Calculated properties

Task: estimate the ωB97M-V//r2SCAN+rVV10 result for the reaction [C6H5N]H* + Ru(EtCp)2 → [C6H5N]Ru(EtCp)* + EtCpH (Ru(EtCp)2 = bis(ethylcyclopentadienyl)ruthenium) at a full inhibitor layer of aniline (bound by aniline → C6H6N* + H*; 1.7 per nm²) on pristine amorphous HfO2 (in-plane cell area 1.19 nm²) (remark: not checked against measurements; crowded by its periodic images; one patch of a glass that a learned potential made).
Answer: activation barrier from the adsorbed state 3.94 eV

Q: What does ωB97M-V//r2SCAN+rVV10 give for the reaction Si-H* + HfCp(NMe2)3 → Si-Hf(C5H5)(NMe2)2* + HNMe2 (HfCp(NMe2)3 = (cyclopentadienyl)tris(dimethylamido)hafnium) on β-Si3N4(0001) with a mixed termination of Si-H at 6.0 nm⁻² and NH at 6.0 nm⁻² (in-plane cell area 1.50 nm²) (remark: r2SCAN+rVV10 missed its lab check on barriers; a lower path may exist)?
A: The activation barrier from the adsorbed state is 2.00 eV and the transition-state energy relative to the separated reactants is 1.09 eV.

Q: What does rev-vdW-DF2//r2SCAN+rVV10 give for the reaction Ru(chd)(CO)3 → Ru(chd)(CO)2* + CO (Ru(chd)(CO)3 = tricarbonyl(1,3-cyclohexadiene)ruthenium) on amorphous WO3 surface bearing 4.1 OH groups per square nanometer, a model of the native oxide on W metal (in-plane cell area 1.46 nm²) (remark: r2SCAN+rVV10 missed its lab check on barriers; a lower path may exist; one patch of a glass that a learned potential made)?
A: The activation barrier from the adsorbed state is 1.69 eV and the transition-state energy relative to the separated reactants is 1.05 eV.

Task: estimate the rev-vdW-DF2//r2SCAN+rVV10 result for the reaction [C6H5O3P]H* + Ru(EtCp)2 → [C6H5O3P]Ru(EtCp)* + EtCpH (Ru(EtCp)2 = bis(ethylcyclopentadienyl)ruthenium) at a full inhibitor layer of phenylphosphonic acid (bound by PhPO3H2 → PC6H6O3* + ½ H2; 4.5 per nm²) on TiN (100), bare (in-plane cell area 1.78 nm²) (remark: not checked against measurements; from a constrained structure, not a true saddle; its electronic state is in doubt).
Answer: activation barrier from the adsorbed state 7.33 eV

Task: estimate the r2SCAN+rVV10 result for the reaction Co(C5H5)* + H2 → CoH(C5H5)* + H* (with that H on an atom that held the fragment) on amorphous Al2O3 with 7.2 OH per nm², carrying the product of O-H* + CoCp2 → O-Co(C5H5)* + CpH (1.11 nm² cell) (remark: not checked against measurements; includes a rearrangement of the surface; one patch of a glass that a learned potential made; the precursor's own reaction is doubtful; the reference surface isn't in its lowest form; the slab has a lower form).
Answer: activation barrier from the adsorbed state 0.37 eV

Task: estimate the r2SCAN+rVV10 result for the reaction [C5H14NSi]* + HfCp(NMe2)3 → NMe2* + [C5H14NSi]Hf(C5H5)(NMe2)2* (HfCp(NMe2)3 = (cyclopentadienyl)tris(dimethylamido)hafnium) at a full inhibitor layer of (dimethylamino)trimethylsilane (bound by SiMe3(NMe2) → SiC5H14N* + ½ H2; 1.9 per nm²) on clean (0001) surface of ruthenium (in-plane cell area 1.57 nm²) (remark: not checked against measurements; from a constrained structure, not a true saddle).
Answer: activation barrier from the adsorbed state 3.18 eV

Task: estimate the optB88-vdW//r2SCAN+rVV10 result for the reaction Ru(PhEt)(Et-chd) → Ru(PhEt)* + Et-chd (Ru(PhEt)(Et-chd) = (1-ethyl-1,4-cyclohexadiene)(ethylbenzene)ruthenium) on amorphous MoO3 with 4.1 OH per nm² (a model of molybdenum's native oxide) (1.46 nm² cell) (remark: r2SCAN+rVV10 missed its lab check on barriers; a lower path may exist; from a constrained structure, not a true saddle; its electronic state is in doubt; one patch of a glass that a learned potential made).
Answer: activation barrier from the adsorbed state 0.99 eV and transition-state energy relative to the separated reactants -1.40 eV

Q: What does rev-vdW-DF2//r2SCAN+rVV10 give for the reaction MoH(C5H5)2* + H2 → MoH2(C5H5)2* + H* (with that H on an atom that held the fragment, and then MoC10H12 leaves to the gas) on a-SiO2 (4.1 OH/nm²) bearing O-MoH(C5H5)2* formed by O-H* + Cp2MoH2 → O-MoH(C5H5)2* + H2 (in-plane cell area 1.45 nm²) (remark: not checked against measurements; an approximate top, which may be no true saddle; one patch of a glass that a learned potential made; the precursor's own reaction is doubtful; the slab has a lower form)?
A: The activation barrier from the adsorbed state is 1.21 eV and the transition-state energy relative to the separated reactants is 1.07 eV.

Task: estimate the optB88-vdW//r2SCAN+rVV10 result for the reaction C11H19O2* + H2 → Hthd + H* at a full inhibitor layer of 2,2,6,6-tetramethyl-3,5-heptanedione (enol) (bound by Hthd → C11H19O2* + ½ H2; 1.3 per nm²) on bare W(110) (1.48 nm² cell) (remark: r2SCAN+rVV10 missed its lab check on layers' densities and losses).
Answer: activation barrier from the adsorbed state 0.81 eV, transition-state energy relative to the separated reactants 0.68 eV, largest Ea from a path minimum 1.86 eV, ΔEr for forming the adsorbed products from the non-interacting reactants 0.22 eV, reaction energy from the separated reactants to the separated products 2.74 eV and desorption energy E_des of the gas-phase product 2.51 eV

Q: What does rev-vdW-DF2//r2SCAN+rVV10 give for the reaction Si-H* + RuCp2 → Si-Ru(C5H5)* + CpH (with further changes of bonds; RuCp2 = bis(cyclopentadienyl)ruthenium) on (2×1)-reconstructed Si(100) with each dimer capped by one OH and one H (OH groups all on the same side of the row) (in-plane cell area 1.18 nm²) (remark: r2SCAN+rVV10 missed its lab check on barriers)?
A: The activation barrier from the adsorbed state is 2.29 eV and the transition-state energy relative to the separated reactants is 1.50 eV.

Task: estimate the rev-vdW-DF2//r2SCAN+rVV10 result for the reaction Hf(MeCp)2Me(OMe) → Hf(MeCp)2(OMe)* + Me* (with one of the surface's OH pulled off it and onto the Hf in the product's settled form, so that the unit has no bond to the surface; Hf(MeCp)2Me(OMe) = methoxo(methyl)bis(methylcyclopentadienyl)hafnium) on a-InGaZnO4 (6.9 OH/nm²) (in-plane cell area 1.16 nm²) (remark: r2SCAN+rVV10 missed its lab check on barriers; one patch of a glass that a learned potential made; the slab has a lower form).
Answer: activation barrier from the adsorbed state 0.66 eV and transition-state energy relative to the separated reactants -0.70 eV

Task: estimate the rev-vdW-DF2//r2SCAN+rVV10 result for the reaction [C6H6N]* + MoCl5 → Cl* + [C6H6N]MoCl4 at a full inhibitor layer of aniline (bound by aniline + OH* → C6H6N* + H2O; 3.8 per nm²) on disordered RuO2 layer on Ru(0001), with 3.8 OH per nm² (a model of ruthenium's native oxide) (in-plane cell area 1.57 nm²) (remark: not checked against measurements; a structure isn't fully relaxed; from a constrained structure, not a true saddle; its electronic state is in doubt; one patch of a glass that a learned potential made; the adsorbed precursor is ionized, so this holds only at about one per cell).
Answer: activation barrier from the adsorbed state 1.20 eV

Task: estimate the optB88-vdW//r2SCAN+rVV10 result for the reaction Ge-H* + MoO2Cl2 → Ge-(MoO2Cl2·H)* on Si0.5Ge0.5(100) with OH on each dimer's Si and H on its Ge, on alternate sides of the row (in-plane cell area 1.22 nm²) (remark: r2SCAN+rVV10 missed its lab check on barriers; a lower, reacted state exists; one random arrangement of the alloy).
Answer: activation barrier from the adsorbed state 0.67 eV

Q: What does optB88-vdW//r2SCAN+rVV10 give for the reaction C4H7O2* → C4H7O* + O* at a full inhibitor layer of butanoic acid (bound by nPrCOOH → C4H7O2* + ½ H2; 6.1 per nm²) on clean (111) surface of copper (in-plane cell area 1.48 nm²) (remark: r2SCAN+rVV10 missed its lab check on layers' densities and losses)?
A: The activation energy is 2.20 eV.

Q: What does rev-vdW-DF2//r2SCAN+rVV10 give for the reaction Mo(PhEt)(PhEt·H)* + H2 → MoH(PhEt)(PhEt·H)* + H* (with that H on an atom that held the fragment) on amorphous TiO2 (4.1 OH per nm²) after chemisorption of Mo(PhEt)2 as O-Mo(PhEt)(PhEt·H)* at O-H* sites, with no ligand released (in-plane cell area 1.46 nm²) (remark: not checked against measurements; a lower path may exist; one patch of a glass that a learned potential made; the precursor's own reaction is doubtful)?
A: The activation barrier from the adsorbed state is 1.33 eV and the transition-state energy relative to the separated reactants is 1.23 eV.